DFT results

Fe1 Mn4 Ni4 Pt1 (P4mm, tetragonal) was studied in PBEsol, where its density of states within about 0.2 eV of the Fermi level equals 0.898 states/eV per atom, its spin polarisation near the Fermi level equals -22.64 %, its shear modulus (Hill average) equals 53.33 GPa, its Young's modulus (Hill average) equals 145.1 GPa, its elastic constant C11 equals 206.9 GPa and its elastic constant C12 equals 187.8 GPa.